Calculations on Ce1 Pt4 [I4/mmm] with LDA+SOC yield a density of states N(E) averaged over approximately E$_F$ ± 0.4 eV of 1.447 states/eV per atom.
With LDA, we obtain for indium(II) telluride [P6$_3$/mmc] a density of states N(E) averaged over approximately E$_F$ ± 0.4 eV of 0.331 states/eV per atom.
With r2SCAN, we obtain for Ag1 Au4 Sr1 [P$\bar{6}$m2] a calculated energy gap of 0.00 eV.
With r2SCAN, we obtain for Ag1 Cu1 Fe2 Pd4 [P4/mmm] (superlattice, 1/1 stacking) a magnetic moment per atom of 0.97 μ_B/atom.
With PBEsol, we obtain for InCrFBrCl [Pmmm] (3 + 3 superlattice) an enthalpy of formation of -1.19 eV atom⁻¹.
Calculations on Hf1 Ir1 [P4/mmm] with RPA@r2SCAN yield an enthalpy of formation of -0.91 eV atom⁻¹. In experiments on Hf1 Ir1 (phase not stated), the formation enthalpy is -196.1 kJ/mol (crystal structure not reported).
Calculations on Ir5 Mn2 Rh5 [Pmma] (superlattice, 2/2 stacking) with r2SCAN (remark: doubtful: it includes the strain energy of another functional's geometry) yield an enthalpy of formation of -0.14 eV atom⁻¹.
With BLYP, we obtain for Cd1 Ti1 [P4/nmm] a density of states N(E) averaged over approximately E$_F$ ± 0.4 eV of 0.733 states/eV per atom.